Calculated properties

According to r²SCAN+rVV10, the reaction Mo(CO)5* + H2 → Mo(CO)4(H2)* + CO on β-Si3N4(0001) with 6.0 OH and 6.0 NH per nm², carrying the product of Mo(CO)6 → Mo(CO)5* + CO (1.50 nm² cell) (remark: the slab has a lower form) has a Bader charge of the reacting Mo atom at the transition state of 1.40 e and a Bader charge of the reacting C atom at the transition state of 1.17 e.
According to r²SCAN+rVV10, the reaction Mo(CO)6 → Mo(CO)5* + CO* (dissociative adsorption) on clean W(110) (cell cross-section 1.13 nm² parallel to the surface) has a Bader charge of the reacting Mo atom at the transition state of 1.23 e and a Bader charge of the reacting C atom at the transition state of -0.32 e.
At the r²SCAN+rVV10 level, the reaction MoOF3* + H2 → MoHF3(OH)* on amorphous SiO$_2$ with 4.1 OH/nm², functionalized by O-H* + MoOF$_4$ → O-MoOF$_3$* + HF (cell footprint 1.45 nm²) (remark: one patch of a glass that a learned potential made; the slab has a lower form) shows a Bader charge of the reacting Mo atom at the transition state of 2.92 e and a Bader charge of the reacting O atom at the transition state of -0.83 e.
At the r²SCAN+rVV10 level, the reaction O-MoCl4* + H2O → O-MoCl3(OH)* + HCl (co-reactant's ligand exchange; following O-H* + MoCl5 → O-MoCl4* + HCl; the grafted Mo is bonded to two O of the surface) on hydroxylated monoclinic HfO2(-111), with 2.3 terminal OH and 2.3 bridging OH per nm² (1.31 nm² cell) shows a Bader charge of the reacting Mo atom at the transition state of 2.33 e, a Bader charge of the reacting Cl atom at the transition state of -0.72 e, a Bader charge of the reacting O atom at the transition state of -1.19 e and a Bader charge of the reacting H atom at the transition state of 0.62 e.
At the r²SCAN+rVV10 level, the reaction SiMe2(C2H4CF3)(NMe2) → C7H15F3NSi* + H* (by C-H scission; SiMe2(C2H4CF3)(NMe2) = (dimethylamino)dimethyl(3,3,3-trifluoropropyl)silane) on clean Mo(110) (cell footprint 1.12 nm²) shows a Bader charge of the reacting Mo atom at the transition state of 0.23 e, a Bader charge of the reacting C atom at the transition state of -1.03 e and a Bader charge of the reacting H atom at the transition state of -0.17 e.
According to r²SCAN+rVV10, the etch step SF6(g) → F (on 3 Mo) + SF5 (near the surface, with no covalent bond to it), where the SF5 is held as an anion (SF6 breaking its S-F bond) on monolayer MoS2, with one top S in 16 missing (computational cell spanning 1.40 nm² in the surface plane) (remark: charges from the smooth valence density) has a Bader charge of the reacting Mo atom at the transition state of 1.23 e, a Bader charge of the reacting S atom at the transition state of 3.27 e and a Bader charge of the reacting F atom at the transition state of -0.61 e.
At the r²SCAN+rVV10 level, the reaction MoCl5 → MoCl4* + Cl* at a full inhibitor layer of 3-hexyne (bound by hexyne → C6H9* + ½ H2; 3.0 per nm²) on clean Pt(111) (cell footprint 1.67 nm²) (remark: a surface atom is drawn up, over an unknown barrier; an unconfirmed saddle) shows a Bader charge of the reacting Mo atom at the transition state of 1.82 e and a Bader charge of the reacting Cl atom at the transition state of -0.45 e.
According to r²SCAN+rVV10, the reaction O-H* + MoOF4 → O-MoOF3* + HF on amorphous Ta2O5 with 4.7 OH per nm² (1.27 nm² cell) (remark: one patch of a glass that a learned potential made; the slab has a lower form) has a Bader charge of the reacting Mo atom at the transition state of 2.92 e and a Bader charge of the reacting F atom at the transition state of -0.74 e.
According to r²SCAN+rVV10, the reaction Mo(CO)6 → Mo(CO)5* + CO* on bare cubic TaN(100), distorted (1.54 nm² cell) (remark: a structure isn't fully relaxed; the ideal slab's distortion is peculiar to this cell; the saddle may be that of another motion) has a Bader charge of the reacting Mo atom at the transition state of 1.31 e and a Bader charge of the reacting C atom at the transition state of 0.50 e.
According to r²SCAN+rVV10, the reaction O-H* + MoOF4 → O-MoF4(OH)* on model of the native oxide film on cobalt, wurtzite CoO(0001) with bridging OH at a surface density of 5.7 nm⁻² (cell footprint 1.40 nm²) (remark: other bonds change too) has a Bader charge of the reacting Mo atom at the transition state of 2.77 e.
At the r²SCAN+rVV10 level, the reaction MoO2Cl2 → MoO2Cl* + Cl* on bare tetragonal W2N(001), of the β-Mo2N type (cell footprint 1.46 nm²) (remark: the slab has a lower form) shows a Bader charge of the reacting Mo atom at the transition state of 1.40 e and a Bader charge of the reacting Cl atom at the transition state of -0.65 e.
According to r²SCAN+rVV10, the reaction MoO2Cl2 → MoO2Cl* + Cl* at a full inhibitor layer of thiophene (bound by thiophene → C4H3S* + ½ H2; 3.9 per nm²), less one molecule per cell, on TiN (100), bare (cell footprint 1.78 nm²) (remark: the inhibitors move aside, over an unknown barrier) has a Bader charge of the reacting Mo atom at the transition state of 1.90 e and a Bader charge of the reacting Cl atom at the transition state of -0.63 e.